TASK predicts that a Ge dangling bond (backed by two Si and one Ge) with added OH near the interface of SiO2 on relaxed Si0.5Ge0.5(001) (0.5 Å into the Si0.5Ge0.5 from interface 2) (remark: one site in one model; one charge is only metastable; a lower structure may be missing; the passivant doesn't stay bonded at the defect; the defect moves or rebonds away from this site; its rebonding leaves an atom further out short of a bond; its depth differs with its charge; the same calculation in HSE06 missed its lab check) has a transition level above valence band of Si0.5Ge0.5 (0/-1) of 1.58 eV.
HISS predicts that a Si dangling bond (backed by two Si and one Ge) with N in place of the Si near the interface of HfO2/SiO2 on Si0.5Ge0.5(001) strained to Si (0.6 Å into the Si0.5Ge0.5 from interface 1, the upper (001) face of Si0.5Ge0.5 against SiO2) (remark: one site in one model; the same calculation in HSE06 missed its lab check) has a transition level above valence band of Si0.5Ge0.5 (0/-1) of 0.94 eV.